DFT results

According to r²SCAN on HSE06 geometries, the tantalum-magnesium pair (Ta_{Zr}–Mg_{Zr}) in monoclinic ZrO2 in P21/c, No. 14 (charge -2, spin 1/2, about C1 symmetry, nucleus: Zr with 7 O at 2.07 to 2.26 Å, 3.47 Å from the atom with the most spin) (remark: not checked against measurements) has a ⁹¹Zr quadrupole coupling constant C_Q of -20.9 MHz.